| formula | symmetry | theory | result |
|---|---|---|---|
| Zr₂Cu₂Be₁₅ | R3̄m | DFT (r2SCAN) | atomic volume 9.8 Å³/atom |
| NaAg₃O₂ | Ibam | r2SCAN+rVV10 | elastic shear modulus 16 GPa; Young's modulus E 44 GPa |